formula	functional	remark	thermodynamic threshold energy at 0 K [eV]
gas-phase dissociative ionization e⁻ + Hf(SiH3)(OMe)3 → Hf(SiH3)(OMe)2 + OCH3⁺ (rearranged) + 2 e⁻	PBE0-D3(BJ)//ωB97X-D3(BJ)	not checked against measurements	12.61